Relaxed structures from a DFT study of SOCl2 adsorbed on Ir(111), with a quarter layer of O in fcc hollows (2×2)

They can include metastable forms and reference structures, such as a clean host or a free molecule. Learned potentials proposed many of the starting structures, and made any amorphous part.

A slab (Cl2Ir64O5S), relaxed in r2SCAN+rVV10 with the first 32 atoms held:
72
Lattice="10.8437 0 0 -5.4218 9.3909 0 0 0 29" pbc="T T F"
Ir 0 1.565 5
Ir 2.711 1.565 5
Ir 5.422 1.565 5
Ir 8.133 1.565 5
Ir -1.355 3.913 5
Ir 1.355 3.913 5
Ir 4.066 3.913 5
Ir 6.777 3.913 5
Ir -2.711 6.261 5
Ir 0 6.261 5
Ir 2.711 6.261 5
Ir 5.422 6.261 5
Ir -4.066 8.608 5
Ir -1.355 8.608 5
Ir 1.355 8.608 5
Ir 4.066 8.608 5
Ir 1.355 0.783 7.213
Ir 4.066 0.783 7.213
Ir 6.777 0.783 7.213
Ir 9.488 0.783 7.213
Ir 0 3.13 7.213
Ir 2.711 3.13 7.213
Ir 5.422 3.13 7.213
Ir 8.133 3.13 7.213
Ir -1.355 5.478 7.213
Ir 1.355 5.478 7.213
Ir 4.066 5.478 7.213
Ir 6.777 5.478 7.213
Ir -2.711 7.826 7.213
Ir 0 7.826 7.213
Ir 2.711 7.826 7.213
Ir 5.422 7.826 7.213
Ir 2.711 0.005 9.422
Ir -1.349 2.349 9.37
Ir 1.366 2.342 9.426
Ir 4.063 2.345 9.422
Ir 6.776 2.348 9.386
Ir 0.002 4.689 9.37
Ir 2.728 4.678 9.398
Ir 5.411 4.688 9.399
Ir 8.13 4.697 9.365
Ir -1.357 7.044 9.386
Ir 1.36 7.044 9.372
Ir 4.07 7.041 9.389
Ir -4.065 7.057 9.399
Ir -5.398 9.386 9.398
Ir 0.003 9.389 9.368
Ir 2.713 9.387 9.372
Ir 1.356 8.608 11.548
Ir -0.031 1.627 11.598
Ir 5.528 1.599 11.611
Ir 8.076 1.598 11.629
Ir 6.783 3.841 11.62
Ir -1.382 3.928 11.551
Ir 1.286 3.91 11.597
Ir 4.055 3.909 11.638
Ir -2.646 6.292 11.62
Ir -0.057 6.294 11.629
Ir 2.752 6.31 11.624
Ir 5.342 6.306 11.616
Ir -1.332 8.5 11.611
Ir 4.044 8.548 11.624
Ir -4.069 8.62 11.639
Ir 2.568 1.648 11.838
O 4.17 0.723 12.774
O 9.453 0.772 12.846
O 1.347 5.514 12.846
O 6.771 5.482 12.796
S 2.206 1.862 14.043
Cl 4.047 3.903 13.968
Cl -4.068 8.624 13.967
O 0.981 2.565 14.418

A slab (Cl2Ir64O5S), relaxed in r2SCAN+rVV10 with the first 32 atoms held:
72
Lattice="10.8437 0 0 -5.4218 9.3909 0 0 0 29" pbc="T T F"
Ir 0 1.565 5
Ir 2.711 1.565 5
Ir 5.422 1.565 5
Ir 8.133 1.565 5
Ir -1.355 3.913 5
Ir 1.355 3.913 5
Ir 4.066 3.913 5
Ir 6.777 3.913 5
Ir -2.711 6.261 5
Ir 0 6.261 5
Ir 2.711 6.261 5
Ir 5.422 6.261 5
Ir -4.066 8.608 5
Ir -1.355 8.608 5
Ir 1.355 8.608 5
Ir 4.066 8.608 5
Ir 1.355 0.783 7.213
Ir 4.066 0.783 7.213
Ir 6.777 0.783 7.213
Ir 9.488 0.783 7.213
Ir 0 3.13 7.213
Ir 2.711 3.13 7.213
Ir 5.422 3.13 7.213
Ir 8.133 3.13 7.213
Ir -1.355 5.478 7.213
Ir 1.355 5.478 7.213
Ir 4.066 5.478 7.213
Ir 6.777 5.478 7.213
Ir -2.711 7.826 7.213
Ir 0 7.826 7.213
Ir 2.711 7.826 7.213
Ir 5.422 7.826 7.213
Ir -1.342 2.346 9.372
Ir 1.365 2.343 9.426
Ir 4.053 2.357 9.429
Ir 6.784 2.354 9.392
Ir -2.699 4.698 9.365
Ir 0.011 4.693 9.38
Ir 2.725 4.681 9.405
Ir 5.415 4.686 9.399
Ir -4.063 7.045 9.392
Ir 1.362 7.042 9.378
Ir 4.07 7.037 9.388
Ir -1.352 7.054 9.425
Ir -5.409 9.387 9.389
Ir -2.72 9.381 9.412
Ir -0.006 9.389 9.382
Ir 2.716 9.387 9.371
Ir 5.487 1.582 11.528
Ir 1.339 8.631 11.55
Ir 0.008 1.622 11.607
Ir 8.097 1.6 11.628
Ir -1.352 3.915 11.558
Ir 1.325 3.868 11.629
Ir 4.081 3.902 11.629
Ir 6.819 3.876 11.616
Ir -2.656 6.25 11.61
Ir -0.037 6.275 11.632
Ir 2.745 6.312 11.623
Ir 5.361 6.298 11.607
Ir 4.037 8.547 11.619
Ir -4.085 8.596 11.598
Ir -1.317 8.582 11.587
Ir 2.714 1.555 11.71
O 9.473 0.763 12.847
O 6.771 5.495 12.838
O 1.369 5.495 12.853
O -1.348 9.108 13.719
S 3.087 0.85 13.778
Cl 4.144 4.136 13.911
Cl -4.226 8.635 13.952
O 3.024 1.518 15.038

A slab (Cl2Ir64O5S), relaxed in rev-vdW-DF2 with the first 32 atoms held:
72
Lattice="10.9141 0 0 -5.4571 9.4519 0 0 0 29.1885" pbc="T T F"
Ir 0 1.575 5.033
Ir 2.729 1.575 5.033
Ir 5.457 1.575 5.033
Ir 8.186 1.575 5.033
Ir -1.364 3.938 5.033
Ir 1.364 3.938 5.033
Ir 4.092 3.938 5.033
Ir 6.821 3.938 5.033
Ir -2.729 6.302 5.033
Ir 0 6.302 5.033
Ir 2.729 6.302 5.033
Ir 5.457 6.302 5.033
Ir -4.092 8.664 5.033
Ir -1.364 8.664 5.033
Ir 1.364 8.664 5.033
Ir 4.092 8.664 5.033
Ir 1.364 0.788 7.26
Ir 4.092 0.788 7.26
Ir 6.821 0.788 7.26
Ir 9.55 0.788 7.26
Ir 0 3.15 7.26
Ir 2.729 3.15 7.26
Ir 5.457 3.15 7.26
Ir 8.186 3.15 7.26
Ir -1.364 5.514 7.26
Ir 1.364 5.514 7.26
Ir 4.092 5.514 7.26
Ir 6.821 5.514 7.26
Ir -2.729 7.877 7.26
Ir 0 7.877 7.26
Ir 2.729 7.877 7.26
Ir 5.457 7.877 7.26
Ir -1.362 2.364 9.441
Ir 4.098 2.364 9.442
Ir -2.721 4.722 9.437
Ir 0 4.724 9.441
Ir 2.736 4.726 9.439
Ir 5.458 4.724 9.441
Ir -4.09 7.089 9.441
Ir -5.453 9.446 9.439
Ir -2.727 9.447 9.442
Ir 0.007 9.448 9.448
Ir 1.368 2.361 9.457
Ir 6.826 2.357 9.458
Ir -1.357 7.088 9.458
Ir 1.367 7.099 9.46
Ir 4.091 7.09 9.459
Ir 2.721 9.445 9.46
Ir -1.362 3.937 11.632
Ir 4.097 3.936 11.628
Ir -4.088 8.662 11.628
Ir 0.061 1.609 11.702
Ir 2.664 1.613 11.705
Ir 5.511 1.622 11.695
Ir 8.138 1.617 11.691
Ir 1.366 3.868 11.702
Ir 6.824 3.887 11.699
Ir -2.683 6.325 11.699
Ir -0.059 6.322 11.691
Ir 2.793 6.317 11.692
Ir 5.412 6.327 11.704
Ir -1.378 8.595 11.694
Ir 4.111 8.6 11.692
Ir 1.366 8.664 11.85
O 4.081 0.794 12.903
O 9.566 0.793 12.912
O 1.368 5.497 12.912
O 6.825 5.512 12.935
S 1.469 8.602 14.067
O 2.588 7.956 14.727
Cl 6.771 1.085 14.969
Cl -0.285 7.774 14.97

A slab (Cl2Ir64O5S), relaxed in vdW-DF2 with the first 32 atoms held:
72
Lattice="11.2731 0 0 -5.6365 9.7628 0 0 0 30.1484" pbc="T T F"
Ir 0 1.627 5.198
Ir 2.818 1.627 5.198
Ir 5.637 1.627 5.198
Ir 8.455 1.627 5.198
Ir -1.409 4.068 5.198
Ir 1.409 4.068 5.198
Ir 4.227 4.068 5.198
Ir 7.045 4.068 5.198
Ir -2.818 6.509 5.198
Ir 0 6.509 5.198
Ir 2.818 6.509 5.198
Ir 5.637 6.509 5.198
Ir -4.227 8.949 5.198
Ir -1.409 8.949 5.198
Ir 1.409 8.949 5.198
Ir 4.227 8.949 5.198
Ir 1.409 0.814 7.499
Ir 4.227 0.814 7.499
Ir 7.045 0.814 7.499
Ir 9.864 0.814 7.499
Ir 0 3.254 7.499
Ir 2.818 3.254 7.499
Ir 5.637 3.254 7.499
Ir 8.455 3.254 7.499
Ir -1.409 5.695 7.499
Ir 1.409 5.695 7.499
Ir 4.227 5.695 7.499
Ir 7.045 5.695 7.499
Ir -2.818 8.136 7.499
Ir 0 8.136 7.499
Ir 2.818 8.136 7.499
Ir 5.637 8.136 7.499
Ir -1.409 2.44 9.742
Ir 4.233 2.44 9.746
Ir -2.809 4.876 9.733
Ir 0.001 4.882 9.742
Ir 2.827 4.881 9.739
Ir 5.637 4.88 9.74
Ir -4.226 7.322 9.74
Ir -5.632 9.755 9.739
Ir -2.815 9.759 9.746
Ir 0.005 9.76 9.744
Ir 1.409 2.441 9.764
Ir 7.048 2.435 9.758
Ir -1.403 7.324 9.758
Ir 1.411 7.333 9.764
Ir 4.222 7.325 9.761
Ir 2.81 9.755 9.764
Ir -1.404 4.065 12.003
Ir 4.233 4.063 11.998
Ir -4.22 8.947 11.998
Ir 0.1 1.685 12.105
Ir 2.705 1.692 12.105
Ir 5.739 1.701 12.094
Ir 8.364 1.701 12.092
Ir 1.41 3.952 12.105
Ir 7.052 3.979 12.102
Ir -2.738 6.548 12.102
Ir 2.933 6.548 12.094
Ir -0.11 6.55 12.091
Ir 5.556 6.555 12.11
Ir -1.422 8.824 12.094
Ir 4.251 8.83 12.095
Ir 1.417 8.945 12.24
O 4.218 0.819 13.19
O 9.875 0.814 13.214
O 1.414 5.685 13.214
O 7.048 5.694 13.265
S 1.467 8.916 14.573
O 2.604 8.26 15.223
Cl 6.956 1.241 15.491
Cl -0.414 7.999 15.491

A slab (Cl2Ir64O5S), relaxed in rev-vdW-DF2 with the first 32 atoms held:
72
Lattice="10.9141 0 0 -5.4571 9.4519 0 0 0 29.1885" pbc="T T F"
Ir 0 1.575 5.033
Ir 2.729 1.575 5.033
Ir 5.457 1.575 5.033
Ir 8.186 1.575 5.033
Ir -1.364 3.938 5.033
Ir 1.364 3.938 5.033
Ir 4.092 3.938 5.033
Ir 6.821 3.938 5.033
Ir -2.729 6.302 5.033
Ir 0 6.302 5.033
Ir 2.729 6.302 5.033
Ir 5.457 6.302 5.033
Ir -4.092 8.664 5.033
Ir -1.364 8.664 5.033
Ir 1.364 8.664 5.033
Ir 4.092 8.664 5.033
Ir 1.364 0.788 7.26
Ir 4.092 0.788 7.26
Ir 6.821 0.788 7.26
Ir 9.55 0.788 7.26
Ir 0 3.15 7.26
Ir 2.729 3.15 7.26
Ir 5.457 3.15 7.26
Ir 8.186 3.15 7.26
Ir -1.364 5.514 7.26
Ir 1.364 5.514 7.26
Ir 4.092 5.514 7.26
Ir 6.821 5.514 7.26
Ir -2.729 7.877 7.26
Ir 0 7.877 7.26
Ir 2.729 7.877 7.26
Ir 5.457 7.877 7.26
Ir 0.003 0.005 9.431
Ir 2.734 0.002 9.43
Ir 8.183 0.002 9.44
Ir -2.712 4.718 9.444
Ir 5.46 4.718 9.442
Ir 6.807 7.078 9.444
Ir 0.009 9.45 9.439
Ir -1.36 2.376 9.457
Ir 1.366 2.351 9.475
Ir 4.099 2.387 9.474
Ir 6.83 2.361 9.466
Ir 0.009 4.713 9.466
Ir 2.721 4.715 9.466
Ir -1.356 7.086 9.475
Ir 1.367 7.069 9.504
Ir 4.098 7.093 9.468
Ir -4.085 8.675 11.628
Ir 1.369 8.65 11.635
Ir 0.019 1.552 11.67
Ir 2.717 1.553 11.672
Ir 5.511 1.594 11.709
Ir 8.142 1.593 11.715
Ir 1.381 3.879 11.669
Ir 4.083 3.936 11.653
Ir 6.831 3.872 11.697
Ir -0.007 6.341 11.675
Ir 2.708 6.33 11.653
Ir -2.711 6.369 11.658
Ir 5.471 6.372 11.692
Ir -1.374 8.647 11.688
Ir 4.104 8.652 11.685
Ir -1.359 3.953 11.752
O 6.87 5.487 12.932
O 4.12 0.785 12.97
O 9.532 0.79 12.974
Cl 3.872 5.432 13.622
S -1.031 4.607 13.845
O -0.382 5.986 13.826
Cl 1.313 3.491 14.033
O -1.763 4.311 15.055

A slab (Cl2Ir64O5S), relaxed in vdW-DF2 with the first 32 atoms held:
72
Lattice="11.2731 0 0 -5.6365 9.7628 0 0 0 30.1484" pbc="T T F"
Ir 0 1.627 5.198
Ir 2.818 1.627 5.198
Ir 5.637 1.627 5.198
Ir 8.455 1.627 5.198
Ir -1.409 4.068 5.198
Ir 1.409 4.068 5.198
Ir 4.227 4.068 5.198
Ir 7.045 4.068 5.198
Ir -2.818 6.509 5.198
Ir 0 6.509 5.198
Ir 2.818 6.509 5.198
Ir 5.637 6.509 5.198
Ir -4.227 8.949 5.198
Ir -1.409 8.949 5.198
Ir 1.409 8.949 5.198
Ir 4.227 8.949 5.198
Ir 1.409 0.814 7.499
Ir 4.227 0.814 7.499
Ir 7.045 0.814 7.499
Ir 9.864 0.814 7.499
Ir 0 3.254 7.499
Ir 2.818 3.254 7.499
Ir 5.637 3.254 7.499
Ir 8.455 3.254 7.499
Ir -1.409 5.695 7.499
Ir 1.409 5.695 7.499
Ir 4.227 5.695 7.499
Ir 7.045 5.695 7.499
Ir -2.818 8.136 7.499
Ir 0 8.136 7.499
Ir 2.818 8.136 7.499
Ir 5.637 8.136 7.499
Ir 0.004 0 9.725
Ir 2.821 0.009 9.744
Ir 8.451 0.001 9.733
Ir -1.406 2.449 9.744
Ir 4.232 2.446 9.737
Ir -2.795 4.873 9.749
Ir 0.006 9.756 9.732
Ir 1.402 2.432 9.775
Ir 7.057 2.438 9.771
Ir 0.016 4.856 9.798
Ir 2.819 4.881 9.768
Ir 5.639 4.873 9.751
Ir -1.395 7.308 9.786
Ir 1.401 7.295 9.817
Ir 4.226 7.338 9.773
Ir 7.02 7.293 9.791
Ir 1.454 4.025 12.037
Ir 4.237 4.053 11.967
Ir 2.799 6.557 12.033
Ir 1.4 8.945 12.006
Ir -4.234 8.962 12
Ir 4.215 8.97 12.042
Ir 0.036 1.642 12.06
Ir 2.727 1.609 12.084
Ir 5.735 1.664 12.111
Ir 8.381 1.684 12.126
Ir 7.046 3.936 12.104
Ir -1.394 4.103 12.133
Ir -0.016 6.533 12.087
Ir -2.749 6.615 12.06
Ir -1.411 8.876 12.09
Ir 5.521 6.639 12.155
O 7.065 5.674 13.176
O 4.257 0.816 13.274
O 9.84 0.853 13.334
O -0.306 6.196 14.2
Cl 4.022 6.47 14.254
Cl 1.965 3.574 14.379
S -1.037 4.807 14.509
O -2.273 5.025 15.29
